Within PBEsol on HSE06 geometries, iron on the silicon site (Fe(Si)) in sinoite (Si2N2O) (charge -1, spin 5/2, about C1 symmetry, nucleus: Si with 1 O at 1.63 Å and 3 N at 1.67 to 1.74 Å, 2.98 Å from the atom with the most spin, mean of 2 alike) (remark: the isotropic part lacks core polarization) is found to have an A_iso(²⁹Si) of -4.33 MHz and a b(²⁹Si) (A∥ = a + 2b) of -0.58 MHz.

Within PBEsol on HSE06 geometries, a titanium–vacancy defect pair (Ti(Si)–V(Si)) in 4H-SiC (4H polytype, charge -3, spin 1/2, on the hexagonal site of Si and the quasi-cubic site of Si, about C1 symmetry, nucleus: Si with 4 C at 1.83 to 1.91 Å, 1.83 Å from the atom with the most spin, the higher in isotropic coupling's size of 2 such) (remark: the isotropic part lacks core polarization) is found to have an A_iso(²⁹Si) of 22.5 MHz and a b(²⁹Si) (A∥ = a + 2b) of 0.42 MHz.

Al on Si's site next to interstitial Co in diamond cubic Si (Fd-3m) (charge 0, spin 1, about C3v symmetry, nucleus: Si with 4 Si at 2.34 to 2.39 Å and 1 Co at 2.47 Å, 2.47 Å from the atom with the most spin, mean of 3 alike) was studied in DD-PBE0 on HSE06 geometries (remark: the isotropic part lacks core polarization), where its A_iso(²⁹Si) equals -3.90 MHz and its b(²⁹Si) (A∥ = a + 2b) equals 1.02 MHz.

Arsenic on the nitrogen site (As(N)) in β-Si3N4 (P63/m) (charge -1, spin 1/2, on the N site with 3 Si at a mean 1.74 Å, about C1 symmetry, nucleus: Si with 4 N at 1.73 to 1.76 Å, 3.17 Å from the atom with the most spin) was studied in DD-PBE0 on HSE06 geometries (remark: this charge is never the stable one; the isotropic part lacks core polarization), where its A_iso(²⁹Si) equals -81.2 MHz and its b(²⁹Si) (A∥ = a + 2b) equals -3.65 MHz.

Cr on Si's site in alpha-quartz SiO2 (P3221) (charge +1, spin 1/2, about C2 symmetry, nucleus: Si with 4 O at 1.59 to 1.69 Å, 3.15 Å from the atom with the most spin, mean of 2 alike) was studied in DD-PBE0 on HSE06 geometries (remark: the isotropic part lacks core polarization), where its A_iso(²⁹Si) equals -10.1 MHz and its b(²⁹Si) (A∥ = a + 2b) equals -1.08 MHz.